Simulation summary

AlCuPt (I4mm, tetragonal) was studied in PET-OMat-S (machine-learned potential), where its lowest optical phonon frequency at Γ (imaginary shown as negative) equals 138.8 cm⁻¹.

dolomite-type B2MgO6Sn was studied in HSEsol, where its calculated direct band gap equals 5.387 eV.

Within PBEsol, GeLi2O5Ti (P4/nmm, tetragonal) is found to have a direction-averaged hole mass mh (harmonic mean) of 1.512 mₑ.

Within rSCAN, MgO8Sn7 (R3m, rhombohedral) is found to have a direction-averaged hole mass mh (harmonic mean) of 1.839 mₑ.